Simulation summary

MgZn2Se3 in No. 36, temperature: 900, bands: hse06, carriers: electrons, doping: 19 by strained cells' stresses (r²SCAN) → input longitudinal modulus for the AMSET calculation 91 GPa
Y3HfN4 in No. 65 by G0W0@r²SCAN (remark: a lower bound) → G0W0 hole lifetime at 2 eV 32.9 fs, inelastic mean free path (IMFP) of 2 eV holes from G₀W₀ 13.0 nm
Ag2CdSiTeSe3 in No. 8 by hybrid DFT (HSE06) → calculated lowest direct bandgap 1.25 eV, theoretical density 5.48 g/cm3, energy relative to the most stable decomposition products 39 meV/atom
ScZrPt6 in No. 123 by DFT (r2SCAN) → Fermi velocity (RMS average) 4.32 10⁵ m/s, a-axis plasma frequency 3.59 eV, plasma energy along the b direction 3.59 eV, c-axis plasma frequency 3.28 eV